When ZrTi2Pd [P4/mmm] is calculated with HSE06, the density of states within about 0.2 eV of the Fermi level is 0.852 states/eV per atom and the mean Fermi velocity is 3.376 10⁵ m/s.
We ran AM05 on Ga2Al2N3P [P3m1, #156] (+0.8% [1-100] uniaxial strain) and found that its density of states within about 0.2 eV of the Fermi level is 0.076 states/eV per atom.
We ran LDA on RuPt3 [I4/mmm, #139] and found that its density of states within about 0.2 eV of the Fermi level is 1.290 states/eV per atom and its mean Fermi velocity is 3.749 10⁵ m/s.
When Ag2ZnGeTe4 [I-42m, #121] is calculated with r²SCAN+SOC, the density of states within about 0.2 eV of the Fermi level is 0.062 states/eV per atom.
When Ni3SnN [Pm-3m, #221] is calculated with BLYP, the density of states within about 0.2 eV of the Fermi level is 0.878 states/eV per atom.
When NiZn4Cu2 [I4/mmm, #139] is calculated with PBEsol, the density of states within about 0.2 eV of the Fermi level is 0.292 states/eV per atom.
When Pb2Si3Ge5 [R3m, #160] is calculated with PBEsol, the density of states within about 0.2 eV of the Fermi level is 0.154 states/eV per atom, the shear modulus (Hill average) is 29.22 GPa, the Young's modulus (Hill average) is 75.00 GPa, the elastic constant C11 is 98.80 GPa, the elastic constant C12 is 37.99 GPa and the elastic constant C13 is 34.07 GPa.
When Zr3In2Al [P4/mmm, #123] is calculated with r2SCAN, the density of states within about 0.2 eV of the Fermi level is 0.636 states/eV per atom, the Drude plasma energy (mean over directions) is 4.614 eV, the Drude plasma energy (in the basal plane) is 5.295 eV, the Drude plasma energy (along c) is 2.794 eV, the resistivity times mean free path, ρλ (mean over directions) is 13.03 10⁻¹⁶ Ω m² and the resistivity times mean free path, ρλ (in the basal plane) is 9.805 10⁻¹⁶ Ω m².
We ran r2SCAN on CaNi3B [P4mm, #99] (with the lattice vectors of CaPt3B) (remark: doubtful: a control may not isolate what it is meant to, or may not be quite as described) and found that its density of states within about 0.2 eV of the Fermi level is 0.591 states/eV per atom.
We ran SG4 on monoclinic WP2 (+1.5% [100] uniaxial strain) and found that its density of states within about 0.2 eV of the Fermi level is 0.288 states/eV per atom, its energy relative to the unstrained cell is 4.083 meV/atom and its uniaxial stress, positive in tension is 5.963 GPa.
When Zr5Mo2 [I4/mmm, #139] is calculated with optB86b-vdW, the density of states within about 0.2 eV of the Fermi level is 1.583 states/eV per atom.
We ran r²SCAN+SOC on Ca3MgAg2 [P4/mmm, #123] and found that its density of states within about 0.2 eV of the Fermi level is 0.769 states/eV per atom.
We ran r2SCAN on PdInSn [P63mc, #186] and found that its density of states within about 0.2 eV of the Fermi level is 0.347 states/eV per atom, its Drude plasma energy (mean over directions) is 6.544 eV, its Drude plasma energy (in the basal plane) is 7.018 eV, its Drude plasma energy (along c) is 5.476 eV, its resistivity times mean free path, ρλ (mean over directions) is 12.21 10⁻¹⁶ Ω m² and its resistivity times mean free path, ρλ (in the basal plane) is 10.74 10⁻¹⁶ Ω m².
We ran LDA on V4Mo [R-3m] and found that its density of states within about 0.2 eV of the Fermi level is 1.408 states/eV per atom.
We ran PBEsol on Nb2W2CN3 [P3m1] and found that its density of states within about 0.2 eV of the Fermi level is 0.252 states/eV per atom, its shear modulus (Hill average) is 245.1 GPa, its Young's modulus (Hill average) is 599.6 GPa, its elastic constant C11 is 640.6 GPa, its elastic constant C12 is 225.2 GPa and its elastic constant C13 is 183.0 GPa.
We ran r2SCAN on Ga3Ge [Fm-3m, #225] (remark: doubtful: the k-mesh, or the interpolation on it, may be too coarse) and found that its density of states within about 0.2 eV of the Fermi level is 0.341 states/eV per atom and its mean Fermi velocity is 13.76 10⁵ m/s.
When Mg2LaCu [F-43m, #216] is calculated with LDA, the density of states within about 0.2 eV of the Fermi level is 0.399 states/eV per atom and the mean Fermi velocity is 3.774 10⁵ m/s.
We ran HSE12 on TiPdIn [P63/mmc, #194] (with the lattice vectors of TiPdAl) and found that its density of states within about 0.2 eV of the Fermi level is 0.402 states/eV per atom.
We ran PBEsol on AuCuIn4 [P4/mmm, #123] ((110) plane strained biaxially by +0.5%) and found that its density of states within about 0.2 eV of the Fermi level is 0.337 states/eV per atom, its energy relative to the unstrained cell is 0.277 meV/atom and its mean in-plane stress, positive in tension is 0.496 GPa.
When ZrTi2Se6 [R-3, #148] is calculated with rVV10, the density of states within about 0.2 eV of the Fermi level is 0.260 states/eV per atom, the shear modulus (Hill average) is 22.25 GPa, the Young's modulus (Hill average) is 55.61 GPa, the elastic constant C11 is 105.7 GPa, the elastic constant C12 is 26.77 GPa and the elastic constant C13 is 15.19 GPa.
When Rh3PtAl4 [Pmmm, #47] (at 6 gigapascals) is calculated with HSE06, the density of states within about 0.2 eV of the Fermi level is 0.178 states/eV per atom.
When AuIn2 [Fm-3m] (+1.6% uniaxial strain along [111], other dimensions held) is calculated with HISS, the density of states within about 0.2 eV of the Fermi level is 0.294 states/eV per atom, the mean Fermi velocity is 14.12 10⁵ m/s, the energy relative to the unstrained cell is 2.290 meV/atom and the uniaxial stress, positive in tension is 1.435 GPa.
When Sr2CdCu [R3m, #160] is calculated with vdW-DF3-opt1, the density of states within about 0.2 eV of the Fermi level is 0.718 states/eV per atom and the mean Fermi velocity is 4.664 10⁵ m/s.
When RaCu2Cl6 [Immm, #71] (with the lattice vectors of RaAg2Cl6) is calculated with HSEsol (remark: doubtful: it relaxed to a cell whose proportions differ from the given one's by over 8%), the density of states within about 0.2 eV of the Fermi level is 0.172 states/eV per atom.